{"formula": "uncovered Ru(0001) compared with a SiOCH surrogate, methylated amorphous SiO2 carrying 2.8 Si-bound CH3 and 1.4 OH per nm²", "case": "initial uptake of RuO4 after the inhibitor 2,2,6,6-tetramethyl-3,5-heptanedione (enol) (100 Pa; a full layer wherever it stays), precursor at 10 Pa", "xc": "transition-state theory on r2SCAN+rVV10 (no better than guessing on published processes)", "remark": "this method missed its lab check on sticking probabilities; first steps on ideal surfaces, not a film's selectivity; one patch of a glass that a learned potential made; the slab may have a lower form; this approach missed its lab check on selectivity; uptake on Ru(0001) is rough; uptake on SiOCH may be too low", "log10(R_Ru(0001)/R_SiOCH) for uptake at 150 °C": 13.2, "log10(R_Ru(0001)/R_SiOCH) for uptake at 250 °C": 11.5, "log10(R_Ru(0001)/R_SiOCH) for uptake at 350 °C": 10.2}